Compound & Symmetry & Method & Result \\
\hline
Ca₃EuN₂I₂ & #6 & r2SCAN & magnetisation 0.44 T \\
Na$_3$CeCr$_2$Se$_6$ & #12 & r2SCAN & magnetisation 0.29 T; spin polarisation at Fermi level 100 % \\